First-principles data

According to transition-state theory on optB88-vdW//r²SCAN+rVV10 (no better than guessing on published processes), the initial uptake of tetrakis(dimethylamido)hafnium after the inhibitor butylphosphonic acid (100 Pa; a full layer wherever it stays) on H/Si(100)-(2×1) (1 H per dimer atom) vs a-HfO2 (OH density 6.7 nm⁻²) (10 Pa precursor partial pressure) (remark: r2SCAN+rVV10 missed its lab check on sticking probabilities; first steps on ideal surfaces, not a film's selectivity; one patch of a glass that a learned potential made; this approach missed its lab check on selectivity; uptake on HfO2 is rough) has a log10(uptake rate on H-terminated Si / uptake rate on HfO2) at 150 °C of -46.3, a log10(uptake rate on H-terminated Si / uptake rate on HfO2) at 250 °C of -37.0 and a log10(uptake rate on H-terminated Si / uptake rate on HfO2) at 350 °C of -30.7.